Ba3 Bi3 Sc1 in P21/c, #14
functional: r2SCAN+rVV10
average QTAIM charge of Ba: 1.30 e
average QTAIM charge of Sc: 1.47 e
average QTAIM charge of Bi: -1.78 e

Na1 Ni4 P3 in P4/mmm, #123
functional: DFT (r2SCAN)
plasma frequency ωp: 4.65 eV
root mean square (RMS) electron velocity on the Fermi surface: 4.31 ×10⁵ m/s
λ × ρ0: 10.1 ×10⁻¹⁶ Ω m²
minimum plasma frequency: 3.32 eV
largest principal plasma frequency: 5.19 eV
product of resistivity and electron mean free path along the most favourable axis: 8.23 ×10⁻¹⁶ Ω m²

Bi2 Br1 Cl1 O2 in P4mm, #99
functional: hybrid DFT (HSE06)
computed VBM–CBM gap: 3.28 eV

Br6 In1 Pu1 Tl2 in P21/c, #14
functional: r2SCAN+U
spin splitting between the valence band edges: 0.27 eV
opposite-spin conduction band edge above the CBM: 1.39 eV

Al1 La2 Pd9 in Cmmm, #65
functional: DFT (r2SCAN)
Pd–Al nearest-neighbor distance: 2.61 Å
shortest Pd–Pd distance: 2.63 Å
La–Pd nearest-neighbor distance: 3.05 Å

Al4 Hf3 Pd2 in C2/m, #12
functional: DFT (r2SCAN)
volume per atom: 17.3 Å^3/atom

Ag2 In3 Rh1 Y3 in P-62m, #189
functional: DFT (r2SCAN)
number of 4d electrons per yttrium atom in filled states: 2.0
centroid of the occupied Y 4d PDOS (EF = 0): -2.06 eV
number of 4d electrons per rhodium atom in filled states: 8.4
centroid of the occupied Rh 4d PDOS (EF = 0): -2.09 eV
number of 4d electrons per silver atom in filled states: 9.7
centroid of the occupied Ag 4d PDOS (EF = 0): -5.40 eV

Ir1 Pt3 S8 in R-3m, #166
functional: r2SCAN+rVV10
average QTAIM charge of Pt: 0.52 e
average QTAIM charge of Ir: 0.66 e
average QTAIM charge of S: -0.28 e

Cr5 Mo3 in Cmmm, #65
functional: DFT (r2SCAN)
average QTAIM charge of Mo: -0.08 e
average QTAIM charge of Cr: 0.05 e

Ge1 O1 S1 Sr1 in Pbcm, #57
functional: DFT (r2SCAN)
bulk/shear modulus ratio: 1.86
longitudinal speed of sound: 4.48 km/s
S-wave velocity VS: 2.50 km/s
Debye-averaged speed of sound: 2.79 km/s
Debye temperature: 297 K
minimum lattice contribution to the thermal conductivity: 0.68 W/m·K

Co2 Mn3 O24 P6 Sn1 in P1, #1
functional: r2SCAN+U
heat of formation: -2.19 eV per atom

Ba4 Fe3 Ni1 O12 in R-3m, #166
functional: r2SCAN+U
computed energy gap Eg in the insulating spin channel: 1.58 eV

BaUO4 (barium uranate) in Pbcm, #57
functional: DFT (r2SCAN)
bulk/shear modulus ratio: 2.44
longitudinal speed of sound: 4.54 km/s
S-wave velocity VS: 2.34 km/s
Debye-averaged speed of sound: 2.62 km/s
Debye temperature: 308 K
minimum lattice contribution to the thermal conductivity: 0.80 W/m·K

Er1 Ga2 Ni1 in Cmcm, #63
functional: DFT (r2SCAN)
spectral reflectance R(λ) at 450 nm: 48 %
spectral reflectance R(λ) at 550 nm: 53 %
spectral reflectance R(λ) at 633 nm: 60 %
spectral reflectance R(λ) at 650 nm: 60 %

Al1 Ba1 Si1 Zn2 in Imm2, #44
functional: DFT (r2SCAN)
shear modulus μ: 43.3 GPa
elastic modulus (E): 104 GPa
Poisson's ratio σ: 0.21
D_calc: 5.05 g cm⁻³
bulk modulus (K): 59.1 GPa
universal elastic anisotropy (AU): 0.46

At1 Au4 Cl3 in Cmm2, #35
functional: r2SCAN+rVV10 shifted to the HSE06 gap
refractive index along the a axis at 589 nm: 2.70
index of refraction along b at a wavelength of 589 nm: 2.67
refractive index at 589 nm for light polarized along c: 2.52